DFT results

Task: estimate the r²SCAN result for AlK3P2 (Ibam, #72) (+2.4% (001) biaxial strain).
Answer: longest distance from K to its first shell of neighbours 3.921 Å and strain normal to the (001) plane -1.039 %

Task: estimate the HSE06 result for K2O5S2 (P21/m, #11) (-1.5% (001) biaxial strain).
Answer: longest distance from K to its first shell of neighbours 3.026 Å and strain normal to the (001) plane 2.202 %

Q: What does r²SCAN give for CsK2Rb2F5 (C2/m) (-2% uniaxial strain along [001])?
A: The longest distance from K to its first shell of neighbours is 2.795 Å and the mean transverse strain is 0.709 %.

Task: estimate the r²SCAN result for H5KNa2Zn (Immm, #71).
Answer: longest distance from K to its first shell of neighbours 2.890 Å

Task: estimate the HSE06 result for As2K3Na6P (Immm, #71) (+1.5% (010) biaxial strain).
Answer: longest distance from K to its first shell of neighbours 3.214 Å and strain normal to the (010) plane -1.098 %